When gamma-dinickel orthosilicate is calculated with rSCAN, the net spin moment is 0.6 μ_B/atom.
When the (100) surface of Ba2AgSbO6 in I4/m (8.4 Å film) is calculated with HSE03, the calculated smallest direct gap is 1.228 eV.